Computed values

[r2SCAN+rVV10] As1 Mn1 Mo1(110) surface in F-43m, 7.9 Å film (remark: doubtful: it includes the strain energy of another functional's geometry): surface energy σ = 2.59 J/m²
[MACE-MPA-0 (machine-learned potential)] C2 Hf3 O1(100) surface in C2/m, 9.7 Å film: surface energy σ = 2.14 J/m²
[DFT-r2SCAN] Cu1 Ge2 La2 Ni1(11-20) surface in P-6m2, 4.2 Å film: surface energy σ = 1.27 J/m²
[BEEF-vdW] Mg3 Mn1 O4(100) surface in I4/mmm, 10.6 Å film (remark: not the ground state; doubtful: it includes the strain energy of another functional's geometry): surface energy σ = 0.77 J/m²
[MACE-MPA-0 (machine-learned potential)] Fe1 Zn2(110) surface in I4/mmm, 7.3 Å film: surface energy σ = 1.21 J/m²
[PET-OMat-S (machine-learned potential)] Lu2 Pt1(010) surface in Pnma, 9.2 Å film: surface energy σ = 0.88 J/m²
[DFT-HSE06] CaCu2Si in R-3m, (10-10) surface, 5.9 Å film (remark: doubtful: it includes the strain energy of another functional's geometry): surface energy σ = 1.37 J/m²
[DFT-PBEsol] matlockite-type BaFI(100) surface, 9.2 Å film: surface energy σ = 0.36 J/m²